Calculated properties

| crystal | case | theory | remark | result |
|---|---|---|---|---|
| gaseous SnO(OH) | name: hydroxooxotin | binary-encounter-Bethe (BEB) theory on Hartree-Fock orbitals with an ωB97M-V threshold | this method missed its lab check | peak electron-impact TICS 6.53 Å² |
| gaseous TaO(OH)3 | name: trihydroxooxotantalum | binary-encounter-Bethe (BEB) theory on G0W0 levels//ωB97X-D3(BJ) | not checked against measurements | peak electron-impact TICS 12.0 Å²; incident electron energy at maximum ionization cross section 91 eV |